Calculated properties

HSE06 predicts that CaAgZnSi2 [F222] (F222 order) (remark: doubtful: it includes the strain energy of another functional's geometry) has an energy relative to the I-4m2 order of -0.740 meV/atom.